DFT-PBEsol predicts that CaFeSb2 [P4/nmm] (at 2 GPa) (remark: doubtful) has a magnetocrystalline anisotropy energy E_MCA (positive favors an easy axis) of -0.055 meV per atom.